Calculated properties

When Rh on Si's site in diamond cubic Si (Fd-3m) (net spin 0 μB at charge +1 and 1 μB at charge 0) is calculated with r²SCAN, the ΔQ (+1/0) is 2.13 amu^½ Å and the largest atom displacement on changing charge state, +1/0 is 0.13 angstrom.

We ran r²SCAN on the C interstitial in monoclinic HfO2 (P21/c, no. 14) (spin-polarized, total moment 0 μB at charge state +4 and 1 μB at charge state +3, not the lowest-energy structure but a metastable one at charge state +3) (remark: one charge is never the lowest (negative U)) and found that its ΔQ (+4/+3) is 3.06 amu^½ Å and its largest atom displacement on changing charge state, +4/+3 is 0.16 angstrom.

When O vacancy near the amorphous HfO2/amorphous In3GaZn2O8 interface (interface 1, depth 2.5 Å into a-In3GaZn2O8, CN(In) = 3, CN(Zn) = 1) is calculated with HSE06 (remark: one site in one model; one charge is only metastable; the glass itself may hold the carrier; a lower structure may be missing; this method missed its lab check; includes rebonding), the ΔQ (+2/0) is 12.4 amu^½ Å.

We ran r²SCAN on a Cd dopant on a Si site in 4H-SiC (at the h site of Si, total magnetic moment 3 μ_B for q = +1 and 2 μ_B for q = 0) and found that its ΔQ (+1/0) is 0.69 amu^½ Å and its largest atom displacement on changing charge state, +1/0 is 0.04 angstrom.

We ran HSE06 on an O vacancy near the interface of amorphous Al2O3 on amorphous SiO2 (2.1 Å into the amorphous Al2O3 from interface 1, at a site bonded to 3 Al) (remark: one site in one model; an unsure charge correction; a lower structure may be missing; this method missed its lab check; includes rebonding) and found that its ΔQ (+2/0) is 18.0 amu^½ Å.

We ran HSE06 on a near-interface hydrogen interstitial in HfO2/SiO2/strained Si0.75Ge0.25(001) (lattice-matched in plane to Si) (1.6 Å into the amorphous SiO2 from interface 1, the upper (001) face of Si0.75Ge0.25 against SiO2, bonded to 1 O at charge +1, bonded to 1 Si at charge -1) (remark: one site in one model; one charge is only metastable; a lower state of another sort isn't counted; its depth differs with its charge; this method missed its lab check; includes rebonding) and found that its ΔQ (+1/-1) is 18.2 amu^½ Å.

We ran r²SCAN on a W dopant on a Hf site in ZrHfO4 (Pc, no. 7) (net magnetization 1 μB (q = -5), 0 μB (q = -6)) (remark: one charge is never the lowest (negative U); the same atoms are lower as another defect; an unsure charge correction; one charge would lose its carrier to a band) and found that its ΔQ (-5/-6) is 6.45 amu^½ Å and its largest atom displacement on changing charge state, -5/-6 is 0.50 angstrom.

When a Ge dopant on a N site in AlN (net magnetization 2 μB (q = +3), 3 μB (q = +2)) is calculated with HISS (remark: one charge is never the lowest (negative U)), the ΔQ (+3/+2) is 5.91 amu^½ Å and the largest atom displacement on changing charge state, +3/+2 is 0.63 angstrom.